YPdSn (P31m), Pt substituting for Pd (next to 6 Sn and 3 Y), 1 in 9 by r2SCAN meta-GGA → substitution energy E_sub -0.49 eV
Ga₂LaNi₄Y (P6̄m2, No. 187), copper-on-nickel substitution (next to 3 Ga, 1 La, 3 Ni and 3 Y), substituted fraction x = 1/16 by r2SCAN+rVV10 → substitution energy E_sub 0.24 eV
Bi₂Ca₄Sb (I4̄2d, No. 122), cadmium-on-bismuth substitution, substituted fraction x = 1/8 by r2SCAN+D3(BJ) → substitution energy E_sub 0.71 eV
Sr2TlSbO6 (R-3), Pb substituting for Tl, 1 in 4 by HSE06 hybrid DFT → substitution energy E_sub -0.07 eV
Ca2Au4Zn3Ga (C222), Ni substituting for Au (site 3 of 3), 1 in 12 by r2SCAN meta-GGA → substitution energy E_sub 0.62 eV
Ge₃Sc₅ (P6₃/mcm, No. 193), vanadium-on-germanium substitution, substituted fraction x = 1/12 by PET-OMat-S (machine-learned potential) → substitution energy E_sub 3.61 eV
As₂GaIn (Pmm2, No. 25), cadmium-on-indium substitution (site 1 of 2), substituted fraction x = 1/6 by vdW-DF2 → substitution energy E_sub 0.56 eV
6R-TaSe2 (R3m), S substituting for Se (site 2 of 4), 1 in 16 by r2SCAN+D3(BJ) → substitution energy E_sub -0.64 eV
AlIn₅P₄Sb₂ (P3m1, No. 156), sulfur-on-antimony substitution (site 1 of 2), substituted fraction x = 1/6 by PET-OMat-S+D3(BJ) (machine-learned potential) → substitution energy E_sub -1.30 eV
Ge₂PdSrZn (I4̄m2, No. 119), indium-on-palladium substitution, substituted fraction x = 1/5 by WC (remark: doubtful: it includes the strain energy of another functional's geometry) → substitution energy E_sub 1.24 eV
AlInZnZr (Pmmm, No. 47), magnesium-on-indium substitution, substituted fraction x = 1/8 by MACE-MPA-0 (machine-learned potential) → substitution energy E_sub 0.09 eV
ScPdGe (P31m), Pb substituting for Ge (next to 6 Pd and 3 Sc), 1 in 9 by PET-MAD-S 1.6 (machine-learned potential) → substitution energy E_sub 1.15 eV
InNTi₂ MAX phase, iron-on-titanium substitution, substituted fraction x = 1/16 by r2SCAN+rVV10 → substitution energy E_sub 2.64 eV
Au₄In₂SbSn (I4/mmm, No. 139), bismuth-on-tin substitution, substituted fraction x = 1/4 by SOGGA (remark: doubtful: it includes the strain energy of another functional's geometry) → substitution energy E_sub 0.38 eV
Ag3Cu2Al5 (Cm), Zn substituting for Al (next to 1 Ag, 6 Al and 5 Cu), 1 in 15 by MACE-MPA-0 (machine-learned potential) → substitution energy E_sub 0.05 eV
HfS₈Sn₂Zr (C2/m, No. 12), bromine-on-sulfur substitution (next to 1 Hf, 1 Sn and 1 Zr), substituted fraction x = 1/32 by mBEEF (remark: doubtful: it includes the strain energy of another functional's geometry) → substitution energy E_sub -0.61 eV